Computed values

According to PBEsol, SrZrO3 [Pnma] (-0.75% uniaxial strain along [010]) has a mean electron effective mass of 0.67 m_e. According to PBEsol, MgGeN2 [P21/c] (+2% biaxial strain in the (010) plane, other dimensions held) has a mean electron effective mass of 0.23 m_e. According to LDA, HgZn5S6 [Pm] has a mean electron effective mass of 0.14 m_e. According to PBE, AlN [P63/mmc] (-0.75% uniaxial strain along [11-20]) (remark: doubtful) has a mean electron effective mass of 0.44 m_e. According to GLLB-SC, trigonal Ca3P2 [P-3m1, trigonal] (+2% uniaxial deformation along [11-20]) has a mean electron effective mass of 0.52 m_e. According to PBEsol, tetragonal InLiO2 (biaxially strained by -3% in the (001) plane) has a mean electron effective mass of 0.27 m_e. At the GLLB-SC level, HfO2 [P42/nmc] (-3.6% biaxial strain in the (100) plane, other dimensions held) shows a mean electron effective mass of 0.88 m_e. According to PBE, α-Si3N4 [P31c, trigonal] (biaxially strained by -1% in the (0001) plane) has a mean electron effective mass of 0.71 m_e. Experimentally, Si3N4 (amorphous) has an electron mass of 0.5 m_e (film, approximate value). At the LDA level, hexagonal Al2NP [P-6m2, hexagonal] shows a mean electron effective mass of 0.13 m_e. According to PBE, BaPbHf2O6 [P4/mmm] (remark: doubtful) has a mean electron effective mass of 0.86 m_e. At the rev-vdW-DF2 level, trigonal Se (under uniaxial strain of -2.25% in the [11-20] direction, other dimensions fixed) shows a mean electron effective mass of 0.09 m_e. At the LDA level, monoclinic ordered In0.25Ga0.375Al0.375N [Pm, monoclinic] shows a mean electron effective mass of 0.19 m_e. At the PBEsol level, orthorhombic NbBiSr2O6 [Pmm2, orthorhombic] shows a mean electron effective mass of 1.80 m_e. According to r2SCAN, GaAl5As6 [Pmm2] (remark: doubtful) has a mean electron effective mass of 0.33 m_e. At the GFN1-xTB (tight binding) level, Ti3SiO8 [Cmmm] (+3.6% shear strain between [010] and [100]) (remark: doubtful) shows a mean electron effective mass of 3.02 m_e. At the PBE+D3(BJ) level, hexagonal MoSeTe [P-6m2, hexagonal] (remark: doubtful) shows a mean electron effective mass of 0.47 m_e. At the rev-vdW-DF2 level, monoclinic PtSnS4 [P2/m, monoclinic] shows a mean electron effective mass of 0.59 m_e. According to LDA, B3NPAs [P3m1] (remark: doubtful) has a mean electron effective mass of 0.34 m_e. According to LAK, SiC [P63mc] (+1% biaxial strain in the (0001) plane) has a mean electron effective mass of 0.49 m_e. Experimentally, unstrained SiC (α, wurtzite, P63mc) has an electron mass of 0.6 m_e. According to r2SCAN, Ga3P2As [Imm2] (+1.2% uniaxial strain along [001]) (remark: doubtful) has a mean electron effective mass of 0.19 m_e. At the PBEsol level, tetragonal Hf2BiNaO6 [P4mm, tetragonal] shows a mean electron effective mass of 0.96 m_e. At the r2SCAN+D3(BJ) level, In3Ga3S2Se4 [Cm] (-3% uniaxial strain along [100], other dimensions held) shows a mean electron effective mass of 0.15 m_e. According to GLLB-SC, triclinic ordered Si2.75Ge0.25N4 [P1, triclinic] has a mean electron effective mass of 0.52 m_e. At the LAK level, monoclinic Pb2SO5 [C2/m, monoclinic] shows a mean electron effective mass of 0.59 m_e.